Calculated properties

At the r²SCAN fit to orders level, RbTl₂Cr₃Se₆ (space group C2/m) shows a width of the magnon spectrum from mapping the energies of magnetic orders onto a spin model of 83 meV and a Weiss temperature θ from a fit to spin-configuration energies of 320 K.
According to DFT-r2SCAN, AcCo₂Ge₂ (space group I4/mmm) has an atomic volume of 18.6 Å³ per atom.
Experimentally, NaBO2 (R-3c) has a formation enthalpy of -977 kJ/mol (298 K). According to DFT-r2SCAN, sodium metaborate (space group P2₁/c) has an E_f of -2.40 eV atom⁻¹.
At the DFT-r2SCAN level, AuGaSn (space group P4/nmm) shows a volumetric mass density of 9.69 g/cm^3, a cohesion energy of 3.29 eV atom⁻¹ and a D(EF) of 0.33 per eV per atom.
At the PBEsol+DMFT at 600 K with a fixed double counting level, Fe₃BN₃ (space group P4mm) (double counting: fixed, kelvin: 600) shows a spectral weight on magnetic ions normalised to the total at the poorer edge of the DMFT energy gap, assigned 0 if there is no gap or a broad band sets it of 0.0 % and an average long-lived magnetic moment of the Fe atoms from DMFT of 3.0 Bohr magnetons.
According to an independent-particle absorption spectrum (r²SCAN+rVV10, shifted to HSE06's gap), MoTeSe (space group P6̄m2) (gap: HSE06, wavelength: 589, thickness: 500) has a theoretical absorption onset offset E_onset − Eg of 0.70 eV, a polarization-dependent absorption edge shift of 0.26 eV, an absorption coefficient at 589 nm of 19.24 per μm, a theoretical maximum solar cell efficiency for a film 500 nm thick of 15.0 %, a refractive index at 589 nm of 4.42 and a birefringence at 589 nm of 0.748.
Measurements on Mn3Ge (I4/mmm) find a saturation moment per atom of 0.23 μB (D0_22, 298 K, composition Mn3.4Ge). At the DFT-PBE level, tetragonal Mn3Ge (space group I4/mmm) shows a magnetic moment per atom of 0.24 μB/atom.
At the r²SCAN+U level, Na₇Fe₃O₁₀ (space group C2/m) shows a volumetric mass density of 3.71 g/cm^3.
According to DFT-r2SCAN, AgBaGdTe₃ (space group Cmcm) has a volumetric mass density of 6.55 g/cm^3 and a cohesion energy of 4.11 eV atom⁻¹.
According to DFT-r2SCAN, LiNi₃C (space group Pm3̄m) has an E_f of -0.03 eV atom⁻¹.
At the DFT-HSE06 level, Mg₂HgF₆ (space group Pmn2₁) shows a theoretical bandgap energy of 3.87 eV.
According to DFT-r2SCAN, Fe₃CoN (space group Pm3̄m) has an atomic volume of 10.7 Å³ per atom.
In experiments on FePO4 (Pnma), the density is 3.672 g/cm³ (heterosite, calculated from X-ray cell). At the r²SCAN+U level, heterosite ferric phosphate shows a volumetric mass density of 3.64 g/cm^3 and a decomposition energy ΔEd (compound minus competing phases) of -23 meV atom⁻¹.
According to DFT-r2SCAN, Lu₃HgC (space group Pm3̄m) has a magnetic moment per atom of 0.14 μB/atom.
According to DFT-PBE, TiIr₇B (space group P4/nmm) has an E_f of -0.26 eV atom⁻¹.
According to r²SCAN+U, Ba₃Ti₂Tc₂O₁₁ (space group Pm) has a magnetic moment per atom of 0.00 μB/atom.